1. bare a-HfO2, reaction Ru(PhEt)(Et-chd) → Ru(PhEt)* + Et-chd (Ru(PhEt)(Et-chd) = (1-ethyl-1,4-cyclohexadiene)(ethylbenzene)ruthenium), 1.19 nm² cell, gas at 10 Pa: transition-state theory on r²SCAN+rVV10 (remark: this method missed its lab check on sticking probabilities; a lower path may exist; crowded by its periodic images; one patch of a glass that a learned potential made) Arrhenius activation energy of the reaction from the adsorbed state (250 °C) 1.57 eV, log10 of the prefactor of the reaction from the adsorbed state in s⁻¹ (250 °C) 15.1, log10 of the rate constant of the reaction from the adsorbed state in s⁻¹ (250 °C) 0.0, log10 of the reverse rate constant in s⁻¹ (250 °C) 1.1, log10 of the reaction probability per collision (250 °C) -2.9